Simulation summary

Formula  Symmetry  Case  Functional  Density of states within about 0.4 eV of the Fermi level [states/eV per atom]
Au7Cu2In2  No. 71  -1.5% biaxial strain in the (001) plane  vdW-DF2  0.302